Computed values

amorphous Al2O3 surface bearing 7.2 OH groups per nm², reaction [C4H10O3P]* + Mo(cht)(CO)3 → [C4H10O3P]Mo(cht)(CO)2* + CO (Mo(cht)(CO)3 = tricarbonyl(cycloheptatriene)molybdenum) at a full inhibitor layer of butylphosphonic acid (bound by BuPO3H2 + OH* → PC4H10O3* + H2O; 5.4 per nm²), less one molecule per cell,, 1.11 nm² cell by HSE06-D3(BJ)//r2SCAN+rVV10 (remark: not checked against measurements; one patch of a glass that a learned potential made; the reference layer relaxed to a lower form; the separated products may be too high; the slab has a lower form) → reaction energy between isolated reactants and isolated products 1.84 eV